Simulation summary

| Crystal | Space group | Case | Functional | Remark | Surface energy per unit area [J m⁻²] |
|---|---|---|---|---|---|
| InZn₂AgTe₄ | No. 121 | (101)-oriented surface | r2SCAN+rVV10 | - | 0.48 |
| Sn₆PdSr₂ | No. 64 | (100)-oriented surface | r2SCAN meta-GGA | - | 0.80 |
| Ir₂Si | No. 62 | (111)-oriented surface | r2SCAN meta-GGA | - | 2.39 |
| Ti3Cu2O | P4132 | (211) surface | r2SCAN meta-GGA | - | 2.04 |
| Ca3Cd3Ga8 | Immm | (123) surface | r2SCAN meta-GGA | - | 0.73 |
| YIrGe | Pnma | (210) surface | r2SCAN+rVV10 | - | 1.81 |
| Sr2GaSbO6 | I4/m | (211) surface | r2SCAN+rVV10 | may be polar | 1.67 |
| Co₄Fe₅Ge | No. 12 | (201)-oriented surface | r2SCAN meta-GGA | - | 2.44 |
| ZnPrSbO | No. 129 | (103)-oriented surface | r2SCAN+rVV10 | may be polar | 0.92 |
| K₃GeTe₃ | No. 15 | (100)-oriented surface | r2SCAN+rVV10 | - | 0.32 |
| Bi₄Au₂Ba | No. 136 | (201)-oriented surface | r2SCAN+rVV10 | - | 0.55 |
| PdRb₆Ge₂ | No. 166 | (01-15)-oriented surface | r2SCAN meta-GGA | - | 0.20 |
| Nd₃N₂SeBr | No. 62 | (100)-oriented surface | r2SCAN+D4 | - | 0.52 |
| BiZr4Te3 | P-6m2 | (10-10) surface | r2SCAN meta-GGA | - | 0.80 |
| Ga₄HgP₄Se | No. 160 | (11-20)-oriented surface | r2SCAN+rVV10 | - | 0.81 |
| PrSi | Pnma | (210) surface | r2SCAN meta-GGA | - | 0.99 |